Simulation summary

compound, case, theory, remark, B–O bond length of the newly formed bond in the product [angstrom]
"a-Si2N2O (NH2: 1.7 nm⁻², OH: 3.4 nm⁻², NH: 3.4 nm⁻²)", "reaction O-H* + BCl3 → O-BCl2* + HCl, 1.18 nm² supercell", r²SCAN+rVV10, its edge-sharing tetrahedra may be unusually reactive; one patch of a glass that a learned potential made; the slab has a lower form, 1.32
non-crystalline Al2O3 with 7.2 surface OH groups per square nanometer, "reaction B2H6 → B2H6* (in which its B-H bond parts), 1.11 nm² supercell", r²SCAN+rVV10, one patch of a glass that a learned potential made; other bonds change too; the slab has a lower form, 1.48